Simulation summary

When nickel manganite (space group Imma, orthorhombic) is calculated with r²SCAN, the net spin moment is 0.9 μB/atom. As measured, NiMn2O4 (phase not stated) has a saturation moment per atom of 0.05 μB (4.2 K, cation distribution parameter y = 0.74).
When IrSb2 (space group Pa-3) is calculated with GGA-PBE, the net spin moment is 0.0 μB/atom.
When InGePN4 (space group I-4) is calculated with r²SCAN, the net spin moment is 0.0 μB/atom.
We ran r²SCAN on V₂Ru₄BeAs (space group P4/mmm, tetragonal) and found that its net spin moment is 0.0 μB/atom.
When Ni2MnF6 (space group P42/mnm) is calculated with r2SCAN+U, the net spin moment is 0.0 μB/atom.
When Yb₇Pb₃H₂ (space group I4/mmm, tetragonal) is calculated with r²SCAN, the net spin moment is 0.0 μB/atom.
We ran r2SCAN+rVV10 on ordered Hf₁.₅Zr₁.₅N₄ (space group R3, rhombohedral) and found that its net spin moment is 0.0 μB/atom.
When RbSn₃As₃ (space group Pnma, orthorhombic) is calculated with r2SCAN+rVV10, the net spin moment is 0.0 μB/atom.
We ran r²SCAN on Al2PbAs2S (space group R3m) and found that its net spin moment is 0.0 μB/atom.
We ran r²SCAN on Sr₂La₂Fe₄O₁₁ (space group P4/mmm, tetragonal) and found that its net spin moment is 0.0 μB/atom.
We ran r2SCAN+rVV10 on IrI₂Cl (space group C2/m, monoclinic) and found that its net spin moment is 0.0 μB/atom.
We ran r2SCAN+U on Rh2UO6 (space group P-31m) and found that its net spin moment is 0.0 μB/atom.